DFT results

[r²SCAN] orthorhombic ordered BaMg0.5Cd1.5Ge2 [C222, #21], (001)-plane biaxial strain: -0.5%: energy relative to the unstrained structure = 0.298 meV/atom, average in-plane stress (σxx + σyy)/2 (tensile > 0) = -0.454 GPa
[GGA-PBEsol] tetragonal zircon BiVO4, uniaxial strain ε = +4.5% along [001]: energy relative to the unstrained structure = 16.67 meV/atom, tension-positive uniaxial stress = 7.963 GPa